Calculated properties

RbZnMoF6 (Imma, no. 74); r2SCAN+U (remark: has imaginary modes); largest imaginary phonon frequency -17 cm^-1; phonon cutoff frequency 597 cm^-1; highest LO phonon frequency at Γ 567 cm^-1
BaCa2WN4 (Pmn21, no. 31); DFT (r2SCAN) (remark: has imaginary modes); largest imaginary phonon frequency -27 cm^-1; phonon cutoff frequency 901 cm^-1; highest LO phonon frequency at Γ 898 cm^-1
CaAgRhF6 (P42nm, no. 102); DFT (r2SCAN) (remark: has imaginary modes); largest imaginary phonon frequency -26 cm^-1; phonon cutoff frequency 561 cm^-1; highest LO phonon frequency at Γ 561 cm^-1
Ag2HgSiTe2Se2 (Fmm2, no. 42); r2SCAN+rVV10 (remark: has imaginary modes); largest imaginary phonon frequency -16 cm^-1
CsCaPS4 (P21/m, no. 11); r2SCAN+rVV10 (remark: has imaginary modes); largest imaginary phonon frequency -59 cm^-1; phonon cutoff frequency 602 cm^-1; highest LO phonon frequency at Γ 602 cm^-1
Sr3LaZnRuO8 (Amm2, no. 38); DFT (r2SCAN) (remark: has imaginary modes); largest imaginary phonon frequency -111 cm^-1; phonon cutoff frequency 773 cm^-1
GeSb2Se4 (R-3m, no. 166); r2SCAN+rVV10 (remark: has imaginary modes); largest imaginary phonon frequency -31 cm^-1
BaPtS3 (P63/mmc); DFT (r2SCAN) (remark: has imaginary modes); largest imaginary phonon frequency -48 cm^-1; phonon cutoff frequency 366 cm^-1
La6Ti2O5S8 (P21/m); DFT (r2SCAN) (remark: has imaginary modes); largest imaginary phonon frequency -292 cm^-1; phonon cutoff frequency 731 cm^-1; highest LO phonon frequency at Γ 720 cm^-1
InAsSe3 (Cmc21); r2SCAN+rVV10 (remark: has imaginary modes); largest imaginary phonon frequency -11 cm^-1; phonon cutoff frequency 253 cm^-1; highest LO phonon frequency at Γ 253 cm^-1
Cu2CoF6 (C2/m, no. 12); r2SCAN+U (remark: has imaginary modes); largest imaginary phonon frequency -38 cm^-1; phonon cutoff frequency 679 cm^-1; highest LO phonon frequency at Γ 679 cm^-1
Ca2SnO4 (Pccn); DFT (r2SCAN) (remark: has imaginary modes); largest imaginary phonon frequency -109 cm^-1; phonon cutoff frequency 775 cm^-1
Ca4SnS5 (I4/mmm, no. 139); DFT (r2SCAN) (remark: has imaginary modes); largest imaginary phonon frequency -112 cm^-1; phonon cutoff frequency 338 cm^-1; highest LO phonon frequency at Γ 338 cm^-1
SrAgIrF6 (P-31c); DFT (r2SCAN) (remark: has imaginary modes); largest imaginary phonon frequency -48 cm^-1; phonon cutoff frequency 542 cm^-1; highest LO phonon frequency at Γ 542 cm^-1
La3CoGa2O9 (P-3m1, no. 164); r2SCAN+U (remark: has imaginary modes); largest imaginary phonon frequency -182 cm^-1; phonon cutoff frequency 805 cm^-1
SrLaAgTeS2 (Cmcm); r2SCAN+rVV10 (remark: has imaginary modes); largest imaginary phonon frequency -18 cm^-1; phonon cutoff frequency 269 cm^-1; highest LO phonon frequency at Γ 269 cm^-1